1. AlGa3N3P (R3m): DFT (PBEsol) compression modulus 149 GPa
2. ordered MoTe0.5Se1.5 (C2/m): MACE-MPA-0+D3(BJ) (machine-learned potential) compression modulus 55 GPa
3. hcp Fe (P63/mmc): r2SCAN meta-GGA compression modulus 321 GPa [experiment: Fe (Im-3m): bulk modulus = 170 GPa (isothermal)]
4. Ba3S2Te (P-3m1): PET-OMAD-S+D3(BJ) (machine-learned potential) compression modulus 43 GPa
5. TlCdKCl6 (P312): DFT (PBEsol) compression modulus 16 GPa
6. Zn4Mg2SSe2Te3 (Pm): MACE-MPA-0 (machine-learned potential) compression modulus 46 GPa
7. BaSr2CaTe4 (P2/m): DFT (PBEsol) compression modulus 36 GPa
8. AuK2Cl4 (P4/mmm): MACE-MPA-0 (machine-learned potential) compression modulus 14 GPa
9. Nb3VC2N2 (R-3m): DFT (PBEsol) compression modulus 323 GPa
10. M-yttrium niobate: DFT (PBEsol) compression modulus 155 GPa
11. GaAl3Ba2Se8 (Pm): DFT (PBEsol) compression modulus 31 GPa
12. NbZnLaPbO6 (R3): SevenNet-0 (machine-learned potential) compression modulus 95 GPa
13. tetragonal hafnium oxide, external pressure of 7.5 GPa: PET-OMAD-S (machine-learned potential) compression modulus 239 GPa [experiment: HfO2 (PbCl2 type, Pnma) at ambient pressure: bulk modulus = 340 GPa]
14. Al4NiPt2Ru (Cmmm): PET-OMat-S (machine-learned potential) compression modulus 182 GPa
15. ordered ZnS0.2Se0.8 (I4/mmm): MACE-MPA-0 (machine-learned potential) compression modulus 70 GPa
16. Pt4Ru3Fe (I4/mmm): r2SCAN meta-GGA (remark: not the ground state; doubtful) compression modulus 263 GPa
17. BiYNa2O4 (P2/m): SevenNet-l3i5 (machine-learned potential) compression modulus 74 GPa
18. Hg3ZnSe2STe (Pm): DFT (PBEsol) compression modulus 52 GPa
19. BaSrPtSi (R3m): DFT (PBEsol) compression modulus 22 GPa
20. Y2SiS (R-3m): HSE06 hybrid DFT compression modulus 73 GPa
21. CuNiZn (Imma): PET-OMat-S (machine-learned potential) compression modulus 128 GPa
22. AlNbO4 (P2/c): DFT (PBEsol) compression modulus 209 GPa
23. Ru4Sr2Si2AsP (Amm2): DFT (PBEsol) (remark: doubtful: it relaxed to a cell whose proportions differ from the given one's by over 8%) compression modulus 96 GPa
24. KSeAsS (Cc): PBE0 compression modulus 11 GPa
25. Al3Pd2La (P6/mmm): PET-OMAD-S (machine-learned potential) compression modulus 101 GPa
26. Mo3WC4 (Cm): r2SCAN meta-GGA compression modulus 188 GPa
27. ZnSc2Si2 (P4/mbm): DFT (PBEsol) compression modulus 105 GPa
28. Al4RhCaSi2 (P4/mmm): r2SCAN meta-GGA compression modulus 99 GPa
29. ordered CaSe0.25Te0.75 (Cmmm): DFT (PBEsol) compression modulus 43 GPa
30. Ba2ZnAu (P3m1): MACE-MPA-0 (machine-learned potential) compression modulus 14 GPa
31. Hg4Se3Te (Cm): r2SCAN meta-GGA compression modulus 44 GPa
32. InPdAgSc (F-43m): DFT (PBEsol) compression modulus 118 GPa